Computed values

With DFT-PBEsol, we obtain for CsKAcBiTe4 [P2/m] (remark: doubtful) an electron effective mass m* of 0.23 m_e.
With DFT-HSE06, we obtain for Ba2Bi2O2Te3 [C2/m, no. 12] (remark: doubtful) an electron effective mass m* of 0.26 m_e.
With r²SCAN+D3(BJ), we obtain for a sheet of HfTeSe4 [P2/m, no. 10] (4 layers) an electron effective mass m* of 0.17 m_e.
Calculations on AgCd2BSe4 [I-4, no. 82] with DFT-PBEsol yield an electron effective mass m* of 0.07 m_e.
With BEEF-vdW, we obtain for gamma-H4NI an electron effective mass m* of 0.33 m_e.
Calculations on HfGeO4 (hafnium germanate) [I4_1/amd, no. 141] with DFT-PBEsol yield an electron effective mass m* of 0.45 m_e.
With DFT (LDA), we obtain for ZnAs2F12 [P-1, no. 2] an electron effective mass m* of 0.83 m_e.
Calculations on a sheet of ZrSn2S5Se [Cm, no. 8] (2 layers) with DFT-r2SCAN yield an electron effective mass m* of 1.02 m_e.
With mBJ, we obtain for In6AlGaPtO8 [F-43m] an electron effective mass m* of 0.21 m_e.
With HISS, we obtain for BaZnTiSe4 [P4/nbm, no. 125] an electron effective mass m* of 1.04 m_e.
Calculations on SrLaAgSTe2 [Cmcm, no. 63] with WC yield an electron effective mass m* of 0.58 m_e.
With HISS, we obtain for MgAg2GeSe4 [I-4, no. 82] an electron effective mass m* of 0.16 m_e.
Calculations on ScIn2AlN4 [R3m, no. 160] with r²SCAN+D3(BJ)-ATM yield an electron effective mass m* of 0.44 m_e.
Calculations on PbCd2SeTe2 [Cm, no. 8] with DFT (LDA) yield an electron effective mass m* of 0.30 m_e.
With DFT-PBEsol, we obtain for Cd3ZnHg2O6 [C2/m] an electron effective mass m* of 0.67 m_e.
With DFT-r2SCAN, we obtain for Cs4Pb4I7Cl5 [Pm, no. 6] an electron effective mass m* of 0.85 m_e.